Calculated properties

(101) face of α-cristobalite (SiO2) bearing 4.9 single silanols (≡Si–OH) per square nanometre, reaction O-B(OEt)2* + H2O → O-B(OH)(OEt)* + EtOH (co-reactant's ligand exchange; following O-H* + B(OEt)3 → O-B(OEt)2* + EtOH; the grafted B is bonded to one O of the surface), cell area 1.63 nm²
functional: HSE06-D3(BJ)//r2SCAN+rVV10
remark: r2SCAN+rVV10 missed its lab check on barriers
activation barrier (from the adsorbed state): 0.82 eV
transition-state energy (relative to the separated reactants): 0.10 eV
reverse barrier (from the adsorbed products): 0.68 eV
overall barrier (largest rise from any state to a later one, desorption included): 0.99 eV